crystal	system	method	remark	band position (harmonic approximation) [cm⁻¹]	vibrational wavenumber in the harmonic approximation with hydrogen exchanged for deuterium [cm⁻¹]
low-cristobalite SiO2(101) (single-silanol coverage: 4.9 nm⁻²)	band of the Si-O stretch of OH bonded to Hf and Si (one mode per cell) at the reacting site before the step O-HfI3* + H2O → O-HfI2(OH)* + HI (earlier: HfI4 binds at O-H and loses I as HI), simulation cell of 1.6 nm²	r²SCAN+rVV10	such values missed their lab check in r2SCAN+rVV10; less sure, as it couples to atoms that were held	817	803